DFT results

With rev-vdW-DF2, we obtain for a 3-layer stack of H-MoTe2 in AbA BcB CaC stacking (sites labeled bottom to top, uppercase for anions, carriers induced equally by top and bottom gates, Fermi-Dirac occupations at 300 K, frozen geometry) (remark: not checked against measurements) a layer-resolved hole fraction (layer 1 from the bottom, nh = 0.3×10¹³ cm⁻²) of 0.08, a layer-resolved hole fraction (layer 2 from the bottom, nh = 0.3×10¹³ cm⁻²) of 0.44, a layer-resolved hole fraction (layer 3 from the bottom, nh = 0.3×10¹³ cm⁻²) of 0.48, a carrier fraction in layer 1 (counted from the bottom) at 0.3×10¹³ cm⁻² electron doping of 0.41, a carrier fraction in layer 2 (counted from the bottom) at 0.3×10¹³ cm⁻² electron doping of 0.44 and a carrier fraction in layer 3 (counted from the bottom) at 0.3×10¹³ cm⁻² electron doping of 0.15.